According to hybrid DFT (HSE06), a Si–Si defect pair (Si_Al–Si_Al) in wurtzite AlN [P6₃mc] (minimum-energy configuration at every charge state) (remark: the pair may not be bound; not checked against measurements) has a change in charged-state formation energy at EF = VBM, q = +2, hydrostatic ΔV/V = -1.5% of -122 meV, a change in charged-state formation energy at EF = VBM, q = +2, hydrostatic ΔV/V = +1.5% of 121 meV, a formation energy at -2% (001) biaxial strain relative to the unstrained crystal, charge state +2, Fermi level at the valence band maximum of -609 meV, a formation energy at +2% (001) biaxial strain relative to the unstrained crystal, charge state +2, Fermi level at the valence band maximum of 620 meV, a strain-induced shift in formation energy for the lowest-energy defect orientation, uniaxial stress along [100], -1% strain, q = +2, EF = E_VBM of -118 meV and a strain-induced shift in formation energy for the lowest-energy defect orientation, uniaxial stress along [100], +1% strain, q = +2, EF = E_VBM of 115 meV.
At the hybrid DFT (HSE06) level, Pd on Si's site in zinc-blende SiGe [F-43m] (an ordered alloy, in its lowest form at each charge) (remark: the spin is unsure; not checked against measurements) shows a change in charged-state formation energy at EF = VBM, q = -1, hydrostatic ΔV/V = -1.5% of 5 meV, a change in charged-state formation energy at EF = VBM, q = -1, hydrostatic ΔV/V = +1.5% of -8 meV, an E_f(ε) − E_f(0) for charge state q = -1 with EF at the VBM, biaxial strain ε = -2% in the (001) plane, most favorable orientation of -318 meV, an E_f(ε) − E_f(0) for charge state q = -1 with EF at the VBM, biaxial strain ε = +2% in the (001) plane, most favorable orientation of -422 meV, a strain-induced shift in formation energy for the lowest-energy defect orientation, uniaxial stress along [110], -1% strain, q = -1, EF = E_VBM of -123 meV and a strain-induced shift in formation energy for the lowest-energy defect orientation, uniaxial stress along [110], +1% strain, q = -1, EF = E_VBM of -151 meV.